Computed values

| compound | space group | system | functional | remark | ΔE<sub>f</sub> [eV] |
|---|---|---|---|---|---|
| PbTe (lead telluride) | I4/mmm | neutral missing Te atom (V<sub>Te</sub>), biaxially strained by +1% in the (001) plane, supercell of 32 atoms, lead-rich | GGA-PBEsol | doubtful | 1.41 |